Compound	Space group	System	Theory	Remark	Result
SrCu₂Sb₂	P4/nmm, tetragonal	crystal structure from r2SCAN	r2SCAN + Boltzmann transport with a constant relaxation time	this method missed its lab check on Hall coefficients for a constant mean free path; so anisotropic that a polycrystal's value can lie far from the mean	low-field ordinary Hall constant at 295 K for a field applied along the a direction (positive if hole-like) 5.79 ×10⁻¹⁰ m³/C; R_H (ordinary, B → 0, B ∥ c, T = 295 K, negative if electron-like) 1.48 ×10⁻¹⁰ m³/C; ordinary Hall effect (OHE) coefficient averaged over orientations at 295 K (weak field, negative for electrons) 4.35 ×10⁻¹⁰ m³/C
LaPdSn	Pnma	r2SCAN structure, axes b < a < c	r2SCAN with spin–orbit coupling + Boltzmann transport with a constant mean free path	the same calculation in r2SCAN missed its lab check	low-field ordinary Hall constant at 295 K for a field applied along the a direction (positive if hole-like) 5.16 ×10⁻¹⁰ m³/C; ordinary R_H at 295 K (H ∥ b, low-field limit, negative if electron-like) -4.90 ×10⁻¹⁰ m³/C; R_H (ordinary, B → 0, B ∥ c, T = 295 K, negative if electron-like) 3.68 ×10⁻¹⁰ m³/C; ordinary Hall effect (OHE) coefficient averaged over orientations at 295 K (weak field, negative for electrons) 1.31 ×10⁻¹⁰ m³/C
K₄P₃	Cmcm, orthorhombic	r2SCAN-relaxed structure, a < b < c	r2SCAN + Boltzmann transport with a constant mean free path	this method missed its lab check; without dispersion, so weakly bound layers or chains may lie too far apart; a component's sign depends on the scattering that is assumed; so anisotropic that a polycrystal's value can lie far from the mean; numerically unsure, as it hardly conducts in one direction	low-field ordinary Hall constant at 295 K for a field applied along the a direction (positive if hole-like) 123 ×10⁻¹⁰ m³/C; ordinary R_H at 295 K (H ∥ b, low-field limit, negative if electron-like) -1.50 ×10⁻¹⁰ m³/C; R_H (ordinary, B → 0, B ∥ c, T = 295 K, negative if electron-like) -4.54 ×10⁻¹⁰ m³/C; ordinary Hall effect (OHE) coefficient averaged over orientations at 295 K (weak field, negative for electrons) 38.9 ×10⁻¹⁰ m³/C
V5SiB2	I4/mcm	r2SCAN structure	LAK + Boltzmann transport with a constant mean free path	the same calculation in r2SCAN missed its lab check	low-field ordinary Hall constant at 295 K for a field applied along the a direction (positive if hole-like) 4.23 ×10⁻¹⁰ m³/C; R_H (ordinary, B → 0, B ∥ c, T = 295 K, negative if electron-like) 4.43 ×10⁻¹⁰ m³/C; ordinary Hall effect (OHE) coefficient averaged over orientations at 295 K (weak field, negative for electrons) 4.30 ×10⁻¹⁰ m³/C
Y₃Cu₄Ge₄	Immm, orthorhombic	r2SCAN-relaxed structure, a < b < c	r2SCAN + Boltzmann transport with a constant mean free path	this method missed its lab check; so anisotropic that a polycrystal's value can lie far from the mean	low-field ordinary Hall constant at 295 K for a field applied along the a direction (positive if hole-like) 5.64 ×10⁻¹⁰ m³/C; ordinary R_H at 295 K (H ∥ b, low-field limit, negative if electron-like) 7.95 ×10⁻¹⁰ m³/C; R_H (ordinary, B → 0, B ∥ c, T = 295 K, negative if electron-like) 12.2 ×10⁻¹⁰ m³/C; ordinary Hall effect (OHE) coefficient averaged over orientations at 295 K (weak field, negative for electrons) 8.59 ×10⁻¹⁰ m³/C
SnNb₃S₆	P6₃22, hexagonal	crystal structure from r2SCAN	HSE06 + Boltzmann transport with a constant relaxation time	the same calculation in r2SCAN missed its lab check on Hall coefficients for a constant mean free path; so anisotropic that a polycrystal's value can lie far from the mean	low-field ordinary Hall constant at 295 K for a field applied along the a direction (positive if hole-like) 3.44 ×10⁻¹⁰ m³/C; R_H (ordinary, B → 0, B ∥ c, T = 295 K, negative if electron-like) 14.2 ×10⁻¹⁰ m³/C; ordinary Hall effect (OHE) coefficient averaged over orientations at 295 K (weak field, negative for electrons) 7.03 ×10⁻¹⁰ m³/C
SrRu₂As₂	I4/mmm, tetragonal	crystal structure from r2SCAN	HSE06 + Boltzmann transport with a constant mean free path	the same calculation in r2SCAN missed its lab check; the mean Hall coefficient's sign depends on the scattering that is assumed	low-field ordinary Hall constant at 295 K for a field applied along the a direction (positive if hole-like) 4.57 ×10⁻¹⁰ m³/C; R_H (ordinary, B → 0, B ∥ c, T = 295 K, negative if electron-like) -11.3 ×10⁻¹⁰ m³/C; ordinary Hall effect (OHE) coefficient averaged over orientations at 295 K (weak field, negative for electrons) -0.730 ×10⁻¹⁰ m³/C
Rh5Ga2As	Pbam	r2SCAN structure, axes c < a < b	HSE06 + Boltzmann transport with a constant relaxation time	the same calculation in r2SCAN missed its lab check on Hall coefficients for a constant mean free path	low-field ordinary Hall constant at 295 K for a field applied along the a direction (positive if hole-like) 3.48 ×10⁻¹⁰ m³/C; ordinary R_H at 295 K (H ∥ b, low-field limit, negative if electron-like) 2.96 ×10⁻¹⁰ m³/C; R_H (ordinary, B → 0, B ∥ c, T = 295 K, negative if electron-like) 2.52 ×10⁻¹⁰ m³/C; ordinary Hall effect (OHE) coefficient averaged over orientations at 295 K (weak field, negative for electrons) 2.99 ×10⁻¹⁰ m³/C
NaAlGe	P4/nmm, tetragonal	crystal structure from r2SCAN	r2SCAN with spin–orbit coupling + Boltzmann transport with a constant mean free path	the same calculation in r2SCAN missed its lab check; so anisotropic that a polycrystal's value can lie far from the mean	low-field ordinary Hall constant at 295 K for a field applied along the a direction (positive if hole-like) 275 ×10⁻¹⁰ m³/C; R_H (ordinary, B → 0, B ∥ c, T = 295 K, negative if electron-like) -23.8 ×10⁻¹⁰ m³/C; ordinary Hall effect (OHE) coefficient averaged over orientations at 295 K (weak field, negative for electrons) 176 ×10⁻¹⁰ m³/C
La₃In₄Ge	I4/mcm, tetragonal	crystal structure from r2SCAN	PBEsol + Boltzmann transport with a constant relaxation time	the same calculation in r2SCAN missed its lab check on Hall coefficients for a constant mean free path; the mean Hall coefficient's sign depends on the scattering that is assumed	low-field ordinary Hall constant at 295 K for a field applied along the a direction (positive if hole-like) -6.63 ×10⁻¹⁰ m³/C; R_H (ordinary, B → 0, B ∥ c, T = 295 K, negative if electron-like) 15.8 ×10⁻¹⁰ m³/C; ordinary Hall effect (OHE) coefficient averaged over orientations at 295 K (weak field, negative for electrons) 0.828 ×10⁻¹⁰ m³/C
C15 NaPt2	Fd-3m	r2SCAN structure	LAK + Boltzmann transport with a constant relaxation time	the same calculation in r2SCAN missed its lab check on Hall coefficients for a constant mean free path	ordinary Hall coefficient for ω_cτ ≪ 1 at 295 K (R_H < 0 for electrons) 2.11 ×10⁻¹⁰ m³/C
Ag5Pb2O6	P-31m	r2SCAN structure	r2SCAN + Boltzmann transport with a constant mean free path	this method missed its lab check	low-field ordinary Hall constant at 295 K for a field applied along the a direction (positive if hole-like) -7.11 ×10⁻¹⁰ m³/C; R_H (ordinary, B → 0, B ∥ c, T = 295 K, negative if electron-like) -12.7 ×10⁻¹⁰ m³/C; ordinary Hall effect (OHE) coefficient averaged over orientations at 295 K (weak field, negative for electrons) -8.99 ×10⁻¹⁰ m³/C
MgIr₃Si₇	R-3c, rhombohedral	crystal structure from r2SCAN	HSE06 + Boltzmann transport with a constant relaxation time	the same calculation in r2SCAN missed its lab check on Hall coefficients for a constant mean free path	low-field ordinary Hall constant at 295 K for a field applied along the a direction (positive if hole-like) 7.67 ×10⁻¹⁰ m³/C; R_H (ordinary, B → 0, B ∥ c, T = 295 K, negative if electron-like) 9.75 ×10⁻¹⁰ m³/C; ordinary Hall effect (OHE) coefficient averaged over orientations at 295 K (weak field, negative for electrons) 8.36 ×10⁻¹⁰ m³/C
Ti₂TlC MAX phase	-	crystal structure from r2SCAN	r2SCAN with spin–orbit coupling + Boltzmann transport with a constant relaxation time	the same calculation in r2SCAN missed its lab check on Hall coefficients for a constant mean free path; so anisotropic that a polycrystal's value can lie far from the mean	low-field ordinary Hall constant at 295 K for a field applied along the a direction (positive if hole-like) 1.48 ×10⁻¹⁰ m³/C; R_H (ordinary, B → 0, B ∥ c, T = 295 K, negative if electron-like) 2.04 ×10⁻¹⁰ m³/C; ordinary Hall effect (OHE) coefficient averaged over orientations at 295 K (weak field, negative for electrons) 1.67 ×10⁻¹⁰ m³/C
fluorite-type AuIn₂	-	crystal structure from r2SCAN	PBEsol + Boltzmann transport with a constant mean free path	the same calculation in r2SCAN missed its lab check	ordinary Hall coefficient for ω_cτ ≪ 1 at 295 K (R_H < 0 for electrons) 0.333 ×10⁻¹⁰ m³/C
Y4PdGa12	Im-3m	r2SCAN structure	HSE06 + Boltzmann transport with a constant relaxation time	the same calculation in r2SCAN missed its lab check on Hall coefficients for a constant mean free path	ordinary Hall coefficient for ω_cτ ≪ 1 at 295 K (R_H < 0 for electrons) 5.31 ×10⁻¹⁰ m³/C
LuB2C	Pbam	r2SCAN structure, axes c < a < b	HSE06 + Boltzmann transport with a constant relaxation time	the same calculation in r2SCAN missed its lab check on Hall coefficients for a constant mean free path; so anisotropic that a polycrystal's value can lie far from the mean	low-field ordinary Hall constant at 295 K for a field applied along the a direction (positive if hole-like) -0.922 ×10⁻¹⁰ m³/C; ordinary R_H at 295 K (H ∥ b, low-field limit, negative if electron-like) 2.15 ×10⁻¹⁰ m³/C; R_H (ordinary, B → 0, B ∥ c, T = 295 K, negative if electron-like) 2.83 ×10⁻¹⁰ m³/C; ordinary Hall effect (OHE) coefficient averaged over orientations at 295 K (weak field, negative for electrons) 1.35 ×10⁻¹⁰ m³/C
SrPdCd₂	Cmcm, orthorhombic	at the r2SCAN equilibrium geometry, lattice constants ordered a < c < b	r2SCAN + Boltzmann transport with a constant relaxation time	this method missed its lab check on Hall coefficients for a constant mean free path; the mean Hall coefficient's sign depends on the scattering that is assumed; so anisotropic that a polycrystal's value can lie far from the mean	low-field ordinary Hall constant at 295 K for a field applied along the a direction (positive if hole-like) -0.740 ×10⁻¹⁰ m³/C; ordinary R_H at 295 K (H ∥ b, low-field limit, negative if electron-like) 1.62 ×10⁻¹⁰ m³/C; R_H (ordinary, B → 0, B ∥ c, T = 295 K, negative if electron-like) 2.33 ×10⁻¹⁰ m³/C; ordinary Hall effect (OHE) coefficient averaged over orientations at 295 K (weak field, negative for electrons) 1.07 ×10⁻¹⁰ m³/C
YRe₄Si₂	P4₂/mnm, tetragonal	crystal structure from r2SCAN	PBEsol + Boltzmann transport with a constant mean free path	the same calculation in r2SCAN missed its lab check; so anisotropic that a polycrystal's value can lie far from the mean	low-field ordinary Hall constant at 295 K for a field applied along the a direction (positive if hole-like) -0.005 ×10⁻¹⁰ m³/C; R_H (ordinary, B → 0, B ∥ c, T = 295 K, negative if electron-like) 0.725 ×10⁻¹⁰ m³/C; ordinary Hall effect (OHE) coefficient averaged over orientations at 295 K (weak field, negative for electrons) 0.238 ×10⁻¹⁰ m³/C
L10 PtZn	-	crystal structure from r2SCAN	LAK + Boltzmann transport with a constant mean free path	the same calculation in r2SCAN missed its lab check	low-field ordinary Hall constant at 295 K for a field applied along the a direction (positive if hole-like) -0.121 ×10⁻¹⁰ m³/C; R_H (ordinary, B → 0, B ∥ c, T = 295 K, negative if electron-like) 3.66 ×10⁻¹⁰ m³/C; ordinary Hall effect (OHE) coefficient averaged over orientations at 295 K (weak field, negative for electrons) 1.14 ×10⁻¹⁰ m³/C
LaPd₂In	P6₃/mmc, hexagonal	crystal structure from r2SCAN	PBEsol + Boltzmann transport with a constant mean free path	the same calculation in r2SCAN missed its lab check	low-field ordinary Hall constant at 295 K for a field applied along the a direction (positive if hole-like) -1.81 ×10⁻¹⁰ m³/C; R_H (ordinary, B → 0, B ∥ c, T = 295 K, negative if electron-like) -1.70 ×10⁻¹⁰ m³/C; ordinary Hall effect (OHE) coefficient averaged over orientations at 295 K (weak field, negative for electrons) -1.77 ×10⁻¹⁰ m³/C
SrIrIn2	Cmcm	r2SCAN structure, axes a < c < b	r2SCAN with spin–orbit coupling + Boltzmann transport with a constant relaxation time	the same calculation in r2SCAN missed its lab check on Hall coefficients for a constant mean free path; the mean Hall coefficient's sign depends on the scattering that is assumed; so anisotropic that a polycrystal's value can lie far from the mean	low-field ordinary Hall constant at 295 K for a field applied along the a direction (positive if hole-like) 0.460 ×10⁻¹⁰ m³/C; ordinary R_H at 295 K (H ∥ b, low-field limit, negative if electron-like) 3.01 ×10⁻¹⁰ m³/C; R_H (ordinary, B → 0, B ∥ c, T = 295 K, negative if electron-like) 1.25 ×10⁻¹⁰ m³/C; ordinary Hall effect (OHE) coefficient averaged over orientations at 295 K (weak field, negative for electrons) 1.57 ×10⁻¹⁰ m³/C
ScAlGe	Cmcm, orthorhombic	at the r2SCAN equilibrium geometry, lattice constants ordered a < c < b	r2SCAN with spin–orbit coupling + Boltzmann transport with a constant mean free path	the same calculation in r2SCAN missed its lab check; a component's sign depends on the scattering that is assumed	low-field ordinary Hall constant at 295 K for a field applied along the a direction (positive if hole-like) 2.18 ×10⁻¹⁰ m³/C; ordinary R_H at 295 K (H ∥ b, low-field limit, negative if electron-like) -0.294 ×10⁻¹⁰ m³/C; R_H (ordinary, B → 0, B ∥ c, T = 295 K, negative if electron-like) 8.79 ×10⁻¹⁰ m³/C; ordinary Hall effect (OHE) coefficient averaged over orientations at 295 K (weak field, negative for electrons) 3.56 ×10⁻¹⁰ m³/C
PdSbTe	P213	r2SCAN structure	r2SCAN with spin–orbit coupling + Boltzmann transport with a constant relaxation time	the same calculation in r2SCAN missed its lab check on Hall coefficients for a constant mean free path; the mean Hall coefficient's sign depends on the scattering that is assumed	ordinary Hall coefficient for ω_cτ ≪ 1 at 295 K (R_H < 0 for electrons) -2.46 ×10⁻¹⁰ m³/C